Calculated properties

According to PBE0-D3(BJ)//ωB97X-D3(BJ), the gas-phase dissociative ionization e⁻ + FeMe → Fe + CH3⁺ + 2 e⁻ (remark: not checked against measurements) has a reaction threshold energy from thermochemistry at 0 K of 11.92 eV.